compound; symmetry; case; functional; remark; O 1s XPS chemical shift vs. the equivalent site in the defect-free crystal [eV]; ΔEB(O 1s) relative to the perfect-crystal O site average [eV]; initial-state contribution to the O 1s core-level shift relative to the same site in the perfect crystal [eV]; ΔEB(O 1s) due to final-state effects (vs. the same site in the pristine host) [eV]
InGaZnO₄ (IGZO); P2/m, No. 10; Zn-on-In antisite, Ga and Zn ordered in rows, charge -1, on the In site with 6 O at 2.15 to 2.21 Å, atom: O with 1 Ga at 1.91 Å, 2 In at 2.18 to 2.20 Å and 1 Zn at 2.22 Å, 2.2 Å from the defect; r²SCAN ΔSCF; such values missed their lab check; -0.59; -0.69; -0.61; 0.02